First-principles data

At the r²SCAN ΔSCF on r²SCAN+rVV10 geometries level, a C atom (in C4H10Al; bonded to 2 H, C and Al; C-C 1.54 Å, C-Al 1.99 Å) of reacted AlEt3 (split into C4H10Al (on O) and C2H5 (on Ga)) on clean a-InGaZnO4 slab (surface concentration Γ = 0.86 nm⁻²) (remark: not checked against measurements; one small patch, and a learned potential made the glass; other products may be lower) shows a core-level C 1s binding-energy shift (relative to C bonded to 2 H, C and Al in gaseous AlEt3) of -0.44 eV, an initial-state part of the C 1s shift (relative to C bonded to 2 H, C and Al in gaseous AlEt3) of 0.72 eV and a final-state (screening) part of the C 1s shift (relative to C bonded to 2 H, C and Al in gaseous AlEt3) of -1.16 eV.
According to PBEsol ΔSCF on r²SCAN+rVV10 geometries, a C atom (in C5HF6O2; bonded to 3 F and C; one of 2 alike) of reacted hexafluoroacetylacetone (enol) (split into C5HF6O2 (on Zr) and H (on O)) on clean (-111)-oriented monoclinic ZrO2 surface (surface concentration Γ = 0.75 nm⁻²) (remark: not checked against measurements; other products may be lower) has a core-level C 1s binding-energy shift (relative to C bonded to 3 F and C in gaseous Hhfac, 1.34, 1.34, 1.34 and 1.52 Å from its heavy neighbours) of -1.41 eV.
According to r²SCAN ΔSCF on r²SCAN+rVV10 geometries, a C atom (bonded to O and 2 C, and to Ru of the surface) of intact adsorbed hexafluoroacetylacetone (enol) on Ru(0001) with a quarter monolayer of atomic oxygen adsorbed at hcp hollows in a (2×2) arrangement (surface concentration Γ = 0.99 nm⁻²) (remark: not checked against measurements) has a core-level C 1s binding-energy shift (relative to C bonded to O and 2 C in gaseous Hhfac, 1.23, 1.43 and 1.54 Å from its heavy neighbours, after adding the adsorbate-free surface's work function) of -3.87 eV, an initial-state part of the C 1s shift (relative to C bonded to O and 2 C in gaseous Hhfac, 1.23, 1.43 and 1.54 Å from its heavy neighbours, after adding the adsorbate-free surface's work function) of -0.71 eV and a final-state (screening) part of the C 1s shift (relative to C bonded to O and 2 C in gaseous Hhfac, 1.23, 1.43 and 1.54 Å from its heavy neighbours, after adding the adsorbate-free surface's work function) of -3.16 eV.
According to PBEsol ΔSCF on r²SCAN+rVV10 geometries, a C atom (in C2H6N; bonded to 3 H and N; one of 2 alike) of the adsorbed product of the step SiMe3(NMe2) → SiMe3* + NMe2* on bare GaN(10-10) surface (surface concentration Γ = 1.01 nm⁻²) (remark: not checked against measurements; the product may have lower forms) has a core-level C 1s binding-energy shift (relative to C bonded to 3 H and N in gaseous SiMe3(NMe2)) of -1.28 eV.
At the PBEsol ΔSCF on r²SCAN+rVV10 geometries level, a C atom (bonded to 2 H and 2 C; C-C 1.51 to 1.52 Å) of intact adsorbed BuSH on bare Ir(111) (coverage 0.98 per nm²) (remark: not checked against measurements) shows a core-level C 1s binding-energy shift (relative to C bonded to 2 H and 2 C in gaseous BuSH, 1.52 and 1.53 Å from its heavy neighbours, after adding the adsorbate-free surface's work function) of -0.78 eV.
According to PBEsol ΔSCF on r²SCAN+rVV10 geometries, a C atom (in C2H5Zn; bonded to 2 H, C and Zn) of reacted ZnEt2 (split into C2H5Zn (on Rh) and C2H5 (on Rh)) on pristine Rh(111) (surface concentration Γ = 1.01 nm⁻²) (remark: not checked against measurements; other products may be lower; a charge-transfer final state, so the main line may lie higher) has a core-level C 1s binding-energy shift (relative to C bonded to 2 H, C and Zn in gaseous ZnEt2, after adding the adsorbate-free surface's work function) of -1.21 eV.
At the RPBE ΔSCF on r²SCAN+rVV10 geometries level, a C atom (bonded to H, 2 C and Hf) of intact adsorbed HfCp(NMe2)3 on bare RuAl(110) surface (surface concentration Γ = 1.00 nm⁻²) (remark: not checked against measurements; partly dissociated, with a bond stretched by over 18%; at best metastable, as a reacted form is lower) shows a core-level C 1s binding-energy shift (relative to C bonded to H, 2 C and Hf in gaseous HfCp(NMe2)3, after adding the adsorbate-free surface's work function) of -1.67 eV.
At the r²SCAN ΔSCF on r²SCAN+rVV10 geometries level, a C atom (in CO; bonded to O, and to 3 Pt of the surface) of the adsorbed product of the step Mo(CO)6 → Mo(CO)5* + CO* on pristine Pt(111) (surface concentration Γ = 0.94 nm⁻²) (remark: not checked against measurements; the program warned about the relaxation's electronic state; the product may have lower forms) shows a core-level C 1s binding-energy shift (relative to C bonded to O and Mo in gaseous hexacarbonylmolybdenum, after adding the adsorbate-free surface's work function) of -1.89 eV, an initial-state part of the C 1s shift (relative to C bonded to O and Mo in gaseous hexacarbonylmolybdenum, after adding the adsorbate-free surface's work function) of 0.78 eV and a final-state (screening) part of the C 1s shift (relative to C bonded to O and Mo in gaseous hexacarbonylmolybdenum, after adding the adsorbate-free surface's work function) of -2.67 eV.
According to HSE06 ΔSCF on r²SCAN+rVV10 geometries, a C atom (in C4HF5; bonded to H and 2 C) of reacted hexafluorobutadiene (split into C4HF5 (with H from the slab, on N) and F (with no bond to the surface)) on (3NH2 + NH3)/AlN(0001) with one adsorbate on each top-layer Al (surface concentration Γ = 1.00 nm⁻²) (remark: not checked against measurements; the slab has an unscreened polarization field; other products may be lower) has a core-level C 1s binding-energy shift (relative to C bonded to 2 C and F in gaseous C4F6) of -5.48 eV.
At the r²SCAN ΔSCF on r²SCAN+rVV10 geometries level, a C atom (bonded to H, O and 2 C) of intact adsorbed AlMe2(OiPr) on bare NiAl(110) surface (surface concentration Γ = 1.08 nm⁻²) (remark: not checked against measurements) shows a core-level C 1s binding-energy shift (relative to C bonded to H, O and 2 C in gaseous AlMe2(OiPr), after adding the adsorbate-free surface's work function) of -0.97 eV, an initial-state part of the C 1s shift (relative to C bonded to H, O and 2 C in gaseous AlMe2(OiPr), after adding the adsorbate-free surface's work function) of 1.02 eV and a final-state (screening) part of the C 1s shift (relative to C bonded to H, O and 2 C in gaseous AlMe2(OiPr), after adding the adsorbate-free surface's work function) of -1.99 eV.
According to PBEsol ΔSCF on r²SCAN+rVV10 geometries, a C atom (in C5H5Mg; bonded to H, 2 C and Mg; one of 5 alike) of reacted MgCp2 (split into C5H5Mg (on O) and C5H5 (on Si)) on dried amorphous SiO2, with strained, exposed Si and 1.4 free OH per nm² (coverage 0.69 per nm²) (remark: not checked against measurements; one small patch, and a learned potential made the glass; the surface is metastable, as it has a lower form; other products may be lower) has a core-level C 1s binding-energy shift (relative to C bonded to H, 2 C and Mg in gaseous MgCp2) of 0.25 eV.
At the r²SCAN ΔSCF on r²SCAN+rVV10 geometries level, a C atom (in CH3S; bonded to 3 H and S) of reacted MeSH (split into CH3S (on Si) and H (on Si)) on bare (010) surface of NiSi (space group Pnma, b < a and b < c) (surface concentration Γ = 0.89 nm⁻²) (remark: not checked against measurements; the thin slab distorts; the surface is metastable, as it has a lower form; other products may be lower) shows a core-level C 1s binding-energy shift (relative to C bonded to 3 H and S in gaseous MeSH, after adding the adsorbate-free surface's work function) of -1.94 eV, an initial-state part of the C 1s shift (relative to C bonded to 3 H and S in gaseous MeSH, after adding the adsorbate-free surface's work function) of 0.97 eV and a final-state (screening) part of the C 1s shift (relative to C bonded to 3 H and S in gaseous MeSH, after adding the adsorbate-free surface's work function) of -2.91 eV.